Computed values

formula & symmetry & method & computed energy band gap [eV] \\
\hline
Sn2TeI2 & R-3m & rev-vdW-DF2 & 0.9 \\